[r2SCAN+rVV10] (31-40) 180° domain wall in wurtzite AlN, an IDB* with a kink every 3½ cells, whose step moves those kinks, at -2% biaxial strain across the polar axis (remark: not checked against measurements): wall energy = 314 mJ/m², barrier for the whole wall to move one step = 181.8 mJ/m², field that removes the barrier for the whole wall to move at 0 K = 32 MV/cm, change in polarization across the wall = 289.3 μC/cm²